First-principles data

At the HSE06 level, Cs$_{5}$GeP$_{3}$ in Pnma, no. 62 shows a theoretical band-gap energy of 1.5 eV.

According to HSE06, Sr$_{2}$Ru$_{2}$GeSi in P4mm, no. 99 has a theoretical band-gap energy of 0.0 eV.

At the HSE06 level, NiPt$_{3}$ in Pmmm, no. 47 shows a theoretical band-gap energy of 0.0 eV.

At the r2SCAN level, La8Co2Pd3 in C2/m shows a theoretical band-gap energy of 0.0 eV.

According to HSE06, BiSbO$_{3}$ in C2/c, no. 15 has a theoretical band-gap energy of 3.1 eV.

At the HSE06 level, Sr$_{2}$TaO$_{4}$ in I4/mmm, no. 139 shows a theoretical band-gap energy of 0.0 eV.

According to HSE06, ZnO in Pm$\bar{3}$n, no. 223 has a theoretical band-gap energy of 2.7 eV. When ZnO (P63mc) is measured, the band gap is 3.2 eV (300 K).

According to HSE06, InCrS$_{2}$ in Cm, no. 8 has a theoretical band-gap energy of 1.4 eV.

According to HSE06, Ta$_{2}$WS$_{6}$ in C2/m, no. 12 has a theoretical band-gap energy of 0.0 eV.

At the HSE06 level, MgCo$_{5}$MnO$_{12}$ in P1, no. 1 shows a theoretical band-gap energy of 2.6 eV.

At the HSE06 level, Li$_{4}$BeH$_{6}$ in Cc, no. 9 shows a theoretical band-gap energy of 5.7 eV.

According to HSE06, La$_{3}$CoAl$_{2}$O$_{9}$ in P$\bar{3}$m1, no. 164 has a theoretical band-gap energy of 4.4 eV.